AlLa₂O₄(112) surface (space group I4/mmm); r²SCAN; surface energy: 0.9 J/m2
GaGeP(01-18) surface (space group P3m1); r²SCAN (remark: may be polar); surface energy: 1.0 J/m2
PtZn4 (space group Im-3m), (111) surface; r²SCAN; surface energy: 1.2 J/m2
Rb₃BSe₃(0001) surface (space group P6₃/m); r²SCAN; surface energy: 0.2 J/m2
Pb₂Dy₃Nd₃C₂(10-14) surface (space group R-3m); r²SCAN; surface energy: 1.2 J/m2
BaAg2 (space group P6/mmm), (0001) surface; r²SCAN; surface energy: 0.7 J/m2
OsPt7BeSi3 (space group R3m), (02-21) surface; r²SCAN; surface energy: 1.9 J/m2
TlBe₂Pt₂(001) surface (space group I4/mmm); r²SCAN; surface energy: 0.3 J/m2